Simulation summary

* O_i at the 180° domain wall on (100) in o-phase HfO2 (space group 29, Pca2₁), with the tetragonal pattern reversed and the polar layers in register, charge -2, defect at (0, 0, 0.5) of the non-polar parent's cell, one defect per 51 Å² of wall: HSE06 on r²SCAN+rVV10 geometries (remark: not checked against measurements; the interstitial leaves its cage as the wall passes; the defect changes its form as the wall passes; a layer can be half reversed, so the wall's places are only nominal; the extra O can hold its layer partly reversed; the wall slides freely from some places; uncorrected for its images' field, which can attract the wall) defect binding energy at the domain wall, where positive values favor binding 0.406 eV